{"compound": "NbCoAl5", "space_group": "#123", "system": "V(Co)[0], 28 atoms/cell", "method": "r2SCAN meta-GGA", "electronic density of states near the Fermi level (within about 0.4 eV) [states/eV per atom]": 0.470}